First-principles data

aqueous-phase reaction of HF$_{2}$⁻ with Ge(GeH$_{3}$)$_{3}$-GeH$_{3}$ (Ge cluster model) that breaks the Ge-Ge bond, direct mechanism with no adduct intermediate, 3 additional explicit waters, etchant concentration 1 mol/L / ωB97M-V/SMD//B3LYP-D4 (remark: this method missed its lab check) / electronic energy of the entrance-channel complex relative to the separated-reactant asymptote -26.7 kJ mol⁻¹ / relative electronic energy of the bond-cleaved intermediate with a new group on the central atom (separated reactants as zero) 98.4 kJ mol⁻¹ / second-step (2 H transfers) transition-state electronic energy relative to the reactants at infinite separation 137.0 kJ mol⁻¹ / E$_{el}$(product complex) − E$_{el}$(separated reactants) -3.9 kJ mol⁻¹
the aqueous cleavage of the Si-O bond of SiF3-OSi(OH)2F (a cluster model of SiO2) by HF with H3O⁺, 3 further explicit waters, etchant at 1 mol/L, its parts already together, associative path / ωB97M-V/SMD//B3LYP-D4 (remark: this method missed its lab check) / electronic energy of the entrance-channel complex relative to the separated-reactant asymptote -51.0 kJ mol⁻¹ / electronic energy of the first transition state (Si–F bond formation with hydrogen transfer) with respect to the isolated reactants -43.1 kJ mol⁻¹ / E$_{el}$(INT1, adduct) − E$_{el}$(separated reactants) -69.0 kJ mol⁻¹ / electronic energy of TS2 (Si–O bond formation) relative to separated reactants -46.6 kJ mol⁻¹ / electronic energy of the addition intermediate Int2 relative to the separated-reactant asymptote -57.3 kJ mol⁻¹ / ΔE$_{el}$ of the H-transfer transition state TS3 vs. separated reactants -51.0 kJ mol⁻¹
reaction of the HF$_{2}$⁻ anion with Ge(SiH$_{3}$)(OH)$_{2}$–SiH$_{3}$ (model compound for SiGe) that cleaves the Ge–Si linkage in water, plus 3 explicit H2O, etchant conc. 1 M, proceeding associatively / ωB97M-V/SMD//B3LYP-D4 (remark: this method missed its lab check) / electronic energy of the entrance-channel complex relative to the separated-reactant asymptote -48.6 kJ mol⁻¹ / electronic energy of the first transition state (Ge-F bond formation) relative to the separated reactants -14.4 kJ mol⁻¹ / E$_{el}$(INT1, adduct) − E$_{el}$(separated reactants) -32.4 kJ mol⁻¹ / TS2 electronic energy (Ge-Si bond breaks, vs. free reactants) 65.3 kJ mol⁻¹ / electronic energy change from the isolated reactants to the second intermediate (bond cleaved, center bearing a new group) 64.1 kJ mol⁻¹ / ΔE$_{el}$ of the H-transfer transition state TS3 vs. separated reactants 82.9 kJ mol⁻¹
aqueous cleavage of the Si-O bond of SiH-O at a corner of the cage Si4O6, whose other corners bear H (a cluster model of hydrogen silsesquioxane) by HF2⁻, plus 3 explicit H2O, etchant conc. 1 M, proceeding associatively / ωB97M-V/SMD//B3LYP-D4 (remark: this method missed its lab check) / electronic energy of the entrance-channel complex relative to the separated-reactant asymptote -27.6 kJ mol⁻¹ / electronic energy of the adduct intermediate relative to the separated reactants -60.8 kJ mol⁻¹ / TS2 electronic energy (Si-O bond breaks, vs. free reactants) -52.1 kJ mol⁻¹ / E$_{el}$(product complex) − E$_{el}$(separated reactants) -136.0 kJ mol⁻¹
aqueous cleavage of the Sn-O bond of Sn(CH3)(OH)2-OSn(OH)2CH3 (a cluster model of a tin-oxo resist) by HF with H3O⁺, explicit solvation by 3 extra waters, 1 molar etchant in preassociated form, bond from metal to entering group formed first / ωB97M-V/SMD//B3LYP-D4 (remark: this method missed its lab check; includes the metal's uptake of water; the metal may hold too few waters; forms with a further bridge, which can be much lower, were left out) / electronic energy of the entrance-channel complex relative to the separated-reactant asymptote -140.1 kJ mol⁻¹ / electronic energy of the first transition state (Sn-F bond formation) relative to the separated reactants -105.1 kJ mol⁻¹ / electronic energy of the uncleaved intermediate with a new non-water group attached to the metal, relative to the sum of the isolated reactant energies -167.6 kJ mol⁻¹ / TS2 electronic energy (Sn-O bond breaks, vs. free reactants) -116.2 kJ mol⁻¹ / E$_{el}$(product complex) − E$_{el}$(separated reactants) -130.5 kJ mol⁻¹
HF-facilitated splitting of the B(OH)$_{2}$-OSi(OH)$_{3}$ cluster (borosilicate glass model) at its B-O linkage by a water molecule in aqueous medium, plus 3 explicit H2O, etchant conc. 1 M, proceeding associatively / ωB97M-V/SMD//B3LYP-D4 (remark: this method missed its lab check) / electronic energy of the entrance-channel complex relative to the separated-reactant asymptote -47.9 kJ mol⁻¹ / electronic energy of the first transition state (B-O bond formation) relative to the separated reactants -23.0 kJ mol⁻¹ / electronic energy of the adduct intermediate relative to the separated reactants -34.3 kJ mol⁻¹ / relative electronic energy of TS2 (B–O scission with 3 H transfers, separated reactants = 0) -0.1 kJ mol⁻¹ / E$_{el}$(product complex) − E$_{el}$(separated reactants) -47.1 kJ mol⁻¹
oxidation of the In–As bond in the InAs cluster model InCl$_{2}$(H$_{2}$O)-AsH$_{2}$ by Br$_{2}$ in aqueous solution, microsolvated by 3 additional waters, 1 mol/L etchant, concerted oxidation / ωB97M-V/SMD//B3LYP-D4 (remark: this method missed its lab check; includes the metal's uptake of water; the metal may hold too few waters) / electronic energy of the entrance-channel complex relative to the separated-reactant asymptote -50.5 kJ mol⁻¹ / E$_{el}$(product complex) − E$_{el}$(separated reactants) -261.9 kJ mol⁻¹
reaction in which H$_{2}$O$_{2}$ oxidizes the Si-Si bond of the silicon model cluster Si(SiH$_{3}$)$_{2}$F-SiH$_{3}$ in water, 3 additional explicit water molecules, 1 M etchant, stepwise oxidation / ωB97M-V/SMD//B3LYP-D4 (remark: this method missed its lab check) / electronic energy of the entrance-channel complex relative to the separated-reactant asymptote -31.6 kJ mol⁻¹ / electronic energy of the first transition state (Si–O bond formation with hydrogen transfer) with respect to the isolated reactants -4.9 kJ mol⁻¹ / electronic energy of the adduct intermediate relative to the separated reactants -5.5 kJ mol⁻¹ / electronic energy of the second transition state relative to the separated reactants (Si-O forms, Si-Si breaks, O-O breaks and H transfer) 16.0 kJ/mol / E$_{el}$(product complex) − E$_{el}$(separated reactants) -558.8 kJ mol⁻¹